Simulation summary

RuTbO4 [P21/c, monoclinic]; r2SCAN; maximum altermagnetic spin splitting 0.16 eV; avg. altermagnetic splitting ΔE_avg 0.037 eV; stabilization energy of the best altermagnetic state over the best non-altermagnetic state -1.5 meV per magnetic atom